[r²SCAN] Na3In3RuO8 (R-3m): distance to the next valence band of its spin = 0.64 eV
[r²SCAN] Cs1 Gd1 O8 W2 (P-3m1, #164): site moments (Gd) = 6.86 μB